Formula  Symmetry  System  Theory  Remark  Result
a Si dangling bond (backed by three C) near the interface of SiO2 on 4H-SiC(11-20)  -  0.8 Å into the 4H-SiC from interface 2  TASK  one site in one model; shallow levels aren't counted  stable charge state at the VBM of 4H-SiC 1 e; thermodynamically stable charge state with the Fermi level at the 4H-SiC CBM -1 e
K in place of Pb at the 180° domain wall on (100) in tetragonal PbTiO3  -  with a and b clamped to SrTiO3, charge -1, defect at (0, 0, 0) of the non-polar parent's cell, one defect per 65 Å² of wall, wall moving held flat  r2SCAN on r2SCAN+rVV10 geometries  not checked against measurements  domain-wall propagation barrier in the absence of the defect, at equal wall area 0.331 eV
one N atom replacing one O atom in amorphous Ga-Zn oxide (Ga:Zn atomic ratio 2:1)  -  O site, d(Ga–O) = 1.84, 1.86, 1.89 Å in the defect-free cell  HSE06 (relaxed in HSE06)  a learned potential made the glass; not checked against measurements, and a related check on crystals missed; one site in one model  energy of reaction of ½N2 with the oxygen vacancy of charge 0 to give a filled site of charge -1 (Fermi level at the bottom of the conduction band, negative if energetically favourable) -1.07 eV; energy of reaction of ½N2 with the oxygen vacancy of charge +2 to give a filled site of charge -1 (Fermi level at the bottom of the conduction band, negative if energetically favourable) -2.34 eV
single Rh adatom on a monolayer of Rh adopting the in-plane lattice of Cu(111)  -  -  transition-state theory on PBEsol  not checked against measurements; the added element's arrangement is assumed; the prefactor is assumed, and may be tenfold off  surface-diffusion hop rate per path, lowest-barrier direction, 25 °C 2.9e+11 s⁻¹
the gas-phase abstraction Zn(C2H5)2 + OH → Zn(C2H4)(C2H5) + H2O  -  -  ωB97X-D3(BJ)  -  ΔS_rxn at 298 K and 1 bar 7.8 J/(mol K); ΔZPE_rxn -4.0 kJ/mol
wurtzite zinc oxide  P63mc  Ag interstitial (Ag(i))  r²SCAN  -  nearest-neighbour Ag–O distance, charge state +1 2.12 Å
N out-diffusion at the Al-terminated θ-CuAl2(001) surface  -  most weakly bound atom of a 9.6 atoms/nm² N adlayer (7 per cell), the rest remaining adsorbed, from its most stable site at a depth of 2.15–4.3 Å to its most stable subsurface site within 2.15 Å of the surface  rev-vdW-DF2 + harmonic transition-state theory  not checked against measurements; the layer reconstructs the surface, and other reconstructions may be lower; a whole plane shifted sideways, so it may depend on the slab's size; metastable, as a structure with another adatom moved lies lower; a lower minimum on the inner side makes the barrier from there higher; the saddle leads to a state with another adatom moved  log₁₀(k/s⁻¹) at 200 °C 0.6; log₁₀(k/s⁻¹) at 300 °C 2.8; log₁₀(k/s⁻¹) at 400 °C 4.3
gas-phase ion-pair formation e⁻ + c-C4F8O → C4F7O⁺ (SMILES F[C]1OC(F)(F)C(F)(F)C1(F)F) + F⁻ + e⁻  -  parent molecule: octafluorotetrahydrofuran  ωB97M-V//ωB97X-D3(BJ)  not checked against measurements  thermochemical onset at 0 K 10.08 eV
bare Ru(0001)  -  reaction Hf(NMe2)4 → C8H23HfN4* + H* (by C-H scission; Hf(NMe2)4 = tetrakis(dimethylamido)hafnium) at a full inhibitor layer of hexafluoroacetylacetone (enol) (bound by Hhfac → C5HO2F6* + ½ H2; 2.5 per nm²), less one molecule per cell,, 1.57 nm² cell  rev-vdW-DF2//r2SCAN+rVV10  not checked against measurements  E_TS relative to the separated reactants -1.17 eV; activation barrier from the adsorbed state 0.18 eV; change in transition-state energy on inhibition, inhibited minus uninhibited, most favourable site on each surface 1.66 eV; energy change of reaction from isolated reactants to adsorbed products -1.68 eV
amorphous ternary oxide containing indium and zinc in a mole ratio of 5 to 1  -  In atom (neighbours O at 2.14, 2.16, 2.17, 2.25, 2.25 and 2.29 Å; nearest metal In at 3.08 Å; 2.72 Å from the defect) at interstitial H (charge +1; as a hydroxyl; nearest metals In at 2.6 Å, In at 2.7 Å, In at 2.7 Å, In at 2.8 Å and In at 3.0 Å)  LAK ΔSCF on r2SCAN geometries  not checked against measurements; a learned potential made the glass; without the cell's charged background, about 0.2 eV higher per unit of positive charge  In 3d XPS binding energy shift vs. the mean over In atoms in the defect-free film 0.37 eV
SiO2 glass  -  reaction Si-O + CH3OH → Si-OCH3 + H-O of one molecule with one Si-O bond, representative scissile bond of 1.61 Å, attacked Si center 4-fold coordinated by O, departing O 2-fold by Si with a bond angle of 158°  transition-state theory on r2SCAN+rVV10  not checked against measurements; a learned potential made the glass; rough, as the saddle's unstable mode wasn't resolved; no tunnelling or back reaction  log10 prefactor (s⁻¹, incl. ZPE term, 25 °C) 12.5; decadic logarithm of the rate coefficient in s⁻¹ for a molecule in the site neighbouring the bond at 400 °C 0.1; log10 per-bond rate (s⁻¹, equilibrated with 1 bar of gas, 400 °C) -6.8; log10 prefactor (s⁻¹, incl. ZPE term, 400 °C) 12.2; decadic logarithm of the rate coefficient in s⁻¹ for a molecule in the site neighbouring the bond at 900 °C 5.1; log10 per-bond rate (s⁻¹, equilibrated with 1 bar of gas, 900 °C) -2.3
gaseous Al(OAc)  -  name: (acetato)aluminium  PBE0-D3(BJ)//ωB97X-D3(BJ)  not checked against measurements  first vertical ionization energy 8.13 eV; adiabatic ionization energy 7.79 eV